| Crystal | Space group | Case | Functional | Remark | Result |
|---|---|---|---|---|---|
| hafnium zirconate | Pc | substitutional W impurity at the Hf site paired with a substitutional Ga impurity at the Hf site, polar orthorhombic phase, Hf and Zr in alternate (001) planes, charge 0, spin 1/2, about C1 symmetry, nucleus: W with 7 O at 1.89 to 2.28 Å, part of the defect and with the most spin | DD-PBE0 on HSE06 geometries | transition-metal guests' couplings missed their lab check; much of the isotropic part may be the PAW potential's error; the PAW potential made test molecules' isotropic parts too large; the orbital term is left out, and may be large; the isotropic part lacks core polarization | ¹⁸³W Fermi contact coupling a_iso -195 MHz |
| adsorbed V monomer on Si(100)-(2×1) with one Cl at each end of every surface dimer | - | - | r²SCAN+rVV10 | this method missed its lab check on metal adatoms; a lower site may have been missed; the adatom is metastable, as it's lower once it enters or rearranges the surface; may depend on the cell and k-mesh | adsorption energy referenced to the isolated gas-phase atom (negative if bound) -3.320 eV |
| free-standing monolayer 1H-MoS₂ at 6% biaxial tension with two S vacancies, one in each face and as close as possible, plus one adsorbed Ta atom | - | - | rev-vdW-DF2 on r²SCAN+rVV10 geometries | the same calculation in r2SCAN+rVV10 missed its lab check | E_sheet + E_free atom − E_sheet+atom at the most stable site 7.83 eV; saddle-point energy for passing through, measured from the free-atom limit -6.59 eV; energy at the most stable site relative to an adatom on the pristine sheet -1.67 eV; saddle-point energy for permeation through the sheet, relative to an adatom on the pristine sheet -0.42 eV |
| one adsorbed Nb atom on an Pd(100) substrate | - | - | PBEsol | the same calculation in r2SCAN+rVV10 missed its lab check on barriers; the adatom is metastable, as it's lower once it enters or rearranges the surface | hopping diffusion barrier E_hop along the lowest-barrier direction 1.828 eV; E_exch, barrier for swapping with a top-layer atom 0.313 eV |